Computed values

crystal	space group	theory	electronic DOS in a window of about ±0.2 eV centered on the Fermi energy [states/eV per atom]
Ta2Se (tantalum selenide)	P4/nmm, no. 129	revTPSS	0.664